Calculations on In3Al2GaN6 (space group C2/m) with DFT-PBEsol yield a ⟨d<sub>NN</sub>⟩ (N site, 6-fold coordination) of 2.201 Å.